Simulation summary

LDA predicts that tetragonal PdNiCuAl (I-4m2, No. 119) has a ΔHf of -0.52 eV per atom.